First-principles data

Task: estimate the PBEsol+D3(BJ) result for hexagonal GaTe (P6$_3$/mmc) (remark: doubtful: it includes the strain energy of another functional's geometry).
Answer: ΔH$_f$ -0.24 eV atom⁻¹
Experiment gives GaTe (C2/m) a formation enthalpy of -78 kJ/mol, or -0.40421 eV/atom (298 K, calorimetry).

Q: What does DFT (PBEsol) give for Hg$_2$ZnSe$_2$Te (Immm)?
A: The ΔH$_f$ is -0.13 eV atom⁻¹.

Q: What does DFT (PBEsol) give for ordered In$_{0.5}$Ga$_{0.5}$As$_{0.375}$Sb$_{0.625}$ (Pmm2)?
A: The ΔH$_f$ is -0.12 eV atom⁻¹.

Q: What does DFT (PBEsol) give for Li$_2$PdBr$_4$ (P4/mmm)?
A: The ΔH$_f$ is -1.03 eV atom⁻¹.

Task: estimate the DFT (PBE) result for ordered Zr$_{0.25}$Hf$_{0.75}$O$_2$ (P2/m) (remark: doubtful: it includes the strain energy of another functional's geometry).
Answer: ΔH$_f$ -3.42 eV atom⁻¹

Q: What does TPSS give for Ni3AlC (Pm-3m) (remark: doubtful: it includes the strain energy of another functional's geometry)?
A: The ΔH$_f$ is -0.19 eV atom⁻¹.

Task: estimate the PBE+D3 result for Cu$_6$InBi (Pmm2) (remark: doubtful: it includes the strain energy of another functional's geometry).
Answer: ΔH$_f$ 0.07 eV atom⁻¹

Q: What does DFT (PBEsol) give for Pt$_5$RuGe$_2$Si (Pm) (remark: doubtful: it includes the strain energy of another functional's geometry)?
A: The ΔH$_f$ is -0.38 eV atom⁻¹.

Q: What does DFT (r2SCAN) give for Na2Ga (I4/mcm)?
A: The ΔH$_f$ is -0.05 eV atom⁻¹.

Q: What does DFT (PBE) give for a 2D form of KI (remark: doubtful: it includes the strain energy of another functional's geometry)?
A: The ΔH$_f$ is -1.53 eV atom⁻¹.

Q: What does DFT (PBE) give for Sc$_3$Fe$_2$Si$_3$ (Cmcm)?
A: The ΔH$_f$ is -0.75 eV atom⁻¹.

Task: estimate the r2SCAN+rVV10 result for PbHgS$_2$ (R3m).
Answer: ΔH$_f$ -0.39 eV atom⁻¹